With HSE06, we obtain for Y2PdGeSi in C2/m, #12 a calculated energy gap of 0.00 eV.
With HSE06, we obtain for MnVO4 in Pc, #7 a calculated energy gap of 1.74 eV.
With r2SCAN+rVV10, we obtain for TaTeBr9 in P2_1/m, #11 a calculated energy gap of 2.18 eV.
Calculations on La4SnSe3 in I4/mmm, #139 with HSE06 yield a calculated energy gap of 0.00 eV.
With r2SCAN+U+rVV10, we obtain for Li2PbMoCl8 in P-1 a calculated energy gap of 1.00 eV.
Calculations on C10H13ClN6O3 in P-1, #2 with HSE06 yield a calculated energy gap of 4.18 eV.
With HSE06, we obtain for Pb2FeO2BrCl in Cm, #8 a calculated energy gap of 2.69 eV.
Calculations on C2H10CeCl3O3 in P-1, #2 with r2SCAN+rVV10 yield a calculated energy gap of 1.00 eV.
Calculations on alpha-quartz-type GaAsO4 with GW (G0W0 from r2SCAN) yield a calculated energy gap of 6.64 eV.
Calculations on Sn2P2Se6 in P21/c with HSE06 yield a calculated energy gap of 1.71 eV. In the lab, it shows a band gap of 1.73 eV (single crystal).
Calculations on BiIrF8 in P21/m with HSE06 yield a calculated energy gap of 2.06 eV.
With HSE06, we obtain for La2YSe3 in Fddd a calculated energy gap of 0.00 eV.
Calculations on Li5MnH8 in Cmmm, #65 with HSE06 yield a calculated energy gap of 2.85 eV.
Calculations on Rb2CuRhF6 in Fm-3m with HSE06 yield a calculated energy gap of 1.65 eV.
Calculations on Cr2Ti3V(PO4)6 in P1, #1 with HSE06 yield a calculated energy gap of 1.64 eV.
Calculations on Sc2CoIn in P4/mmm, #123 with r²SCAN yield a calculated energy gap of 0.00 eV.
Calculations on Mg2HfRh5B2 in P4/mbm, #127 with r²SCAN yield a calculated energy gap of 0.00 eV.
With r2SCAN+U, we obtain for FeGa(BO3)2 in R-3, #148 a calculated energy gap of 2.60 eV.
With HSE06, we obtain for Ba2GeO2S2 in P2_1/m, #11 a calculated energy gap of 4.01 eV.
Calculations on Na3Th2PuN6 in C2/m with HSE06 yield a calculated energy gap of 1.54 eV.
With HSE06, we obtain for NaAuSiH6 in P1, #1 a calculated energy gap of 4.08 eV.
With HSE06, we obtain for Ac2ZnRhO6 in P21/c a calculated energy gap of 1.58 eV.
With HSE06, we obtain for CsHgNbCl6 in P312, #149 a calculated energy gap of 1.60 eV.
Calculations on LiPa5Se8 in I-4, #82 with r²SCAN yield a calculated energy gap of 0.00 eV.